Formula	Space group	System	Functional	Remark	Substitution energy E_sub [eV]
scheelite-type HfGeO₄	-	Cu substitutional on Hf (Cu_Hf), substituted fraction x = 1/8	GGA-PBEsol	-	12.86
B₄PAsSb₂	Pmm2, no. 25	Si substitutional on As (Si_As), substituted fraction x = 1/8	r²SCAN+D3(BJ)+SOC	doubtful: it includes the strain energy of another functional's geometry	0.39